Crystal & System & Method & Remark & Result \\
\hline
the reaction AlH(N(CH3)2)* → AlH* + N(CH3)2* on Al-terminated RuAl(100) & - & rev-vdW-DF2 & this method missed its lab check & forward barrier E$_a$,fwd, referenced to the adsorbed reactant 1.13 eV \\
HF$_2$⁻-induced Si–O bond scission in Si(CH$_3$)$_2$F–OSiH$_3$ (low-k OSG cluster model) in aqueous solution & 3 extra explicit H2O, [etchant] = 1 M, associative pathway & r2SCAN-D4/SMD//B3LYP-D4 & this method missed its lab check & free energy of the pre-reaction complex with respect to the isolated reactants at 25 °C 30.1 kJ/mol; ΔG$_{TS1}$ relative to the sum of the isolated reactants (Si–F bond making, T = 25 °C) 49.2 kJ/mol; Gibbs free energy of the intermediate (adduct) relative to the separated reactants at 25 °C 42.9 kJ/mol; Gibbs free energy of TS2 (Si–O bond cleavage with H transfer) relative to the separated reactants at 25 °C 57.4 kJ/mol; ΔG$_{PC}$ relative to isolated reactants (T = 25 °C) 29.7 kJ/mol \\